Calculated properties

Crystal  Space group  System  Functional  Result
half-Heusler TiPtGe  F-43m  element: Ge  PBEsol, harmonic  PBEsol rms displacement of Ge along one axis at 298 K 0.069 angstrom
HgSCN  Pnnm  -  DFT-r2SCAN  ε$_{∞}$ 4.27; frequency of the lowest Γ-point optical mode -23 cm-1; maximum zone-center phonon frequency with LO-TO splitting 2132 cm-1
RbKPtBi2  Cmcm  -  r2SCAN+rVV10  ΔH$_{f}$ -0.4 eV atom⁻¹
Pb2SBr2  R-3m  -  r2SCAN+rVV10  ΔH$_{f}$ -0.9 eV atom⁻¹
SrPtRh$_{2}$O$_{6}$  C2/c  -  DFT-r2SCAN  total magnetic moment per atom 0.0 μB per atom
LuMgIn2  Cmcm  -  DFT-r2SCAN  calculated E$_{g}$ 0.0 eV
Cs3Ga8Sn  I-4m2  -  isotropic Eliashberg theory in PBEsol  superconducting transition temperature from isotropic Eliashberg theory 3.7 K
Hf$_{3}$F$_{11}$  C2  -  r2SCAN, of the electrons alone, at long wavelengths  RI 1.806; birefringence Δn 0.214
Na2Sn2S3  C2/m  -  DFT-r2SCAN  m$_{e}$* 1.14 m_0
RbCd$_{2}$  Imma  -  DFT-r2SCAN  ΔH$_{f}$ -0.1 eV atom⁻¹
Rb3TeO4F  P-43m  -  DFT-HSE06  calculated E$_{g}$ 5.1 eV
H$_{3}$BO$_{3}$  R$\bar{3}$  -  the Bethe-Salpeter equation for an X-ray absorption spectrum (on r2SCAN's bands)  σ$_{abs}$ at the first O K-edge XAS peak (BSE) 1.844 Mb